First-principles data

r2SCAN run on ferroelectric orthorhombic hafnium(IV) oxide, O_i defect, M_tot = 1 μ_B at q = +1, M_tot = 0 μ_B at q = 0 (remark: one charge is never the lowest (negative U); such energies were too low in their lab check) finished: vertical emission energy if radiative (electron capture at charge +1) = 3.73 eV, vertical photoionization energy (hole release from charge +1) = 1.21 eV
HSE06 run on diamond cubic elemental silicon, (N_Si + Ge_Si) complex, M_tot = 0 μ_B at q = +1, M_tot = 1 μ_B at q = 0 (remark: such energies were too low in their lab check) finished: vertical emission energy if radiative (electron capture at charge +1) = 0.39 eV, vertical photoionization energy (electron release from charge 0) = 1.07 eV, vertical emission energy if radiative (hole capture at charge 0) = 0.07 eV, vertical photoionization energy (hole release from charge +1) = 0.75 eV
HISS run on corundum (aluminum(III) oxide), Mg_Al defect, M_tot = 2 μ_B at q = +1, M_tot = 1 μ_B at q = 0 (remark: such values missed their lab check) finished: vertical emission energy if radiative (electron capture at charge +1) = 6.81 eV, vertical photoionization energy (hole release from charge +1) = 2.64 eV
DD-r2SCAN run on bixbyite diindium trioxide, N_i defect, M_tot = 0 μ_B at q = +3, M_tot = 1 μ_B at q = +2 (remark: such values missed their lab check) finished: vertical emission energy if radiative (electron capture at charge +3) = 0.67 eV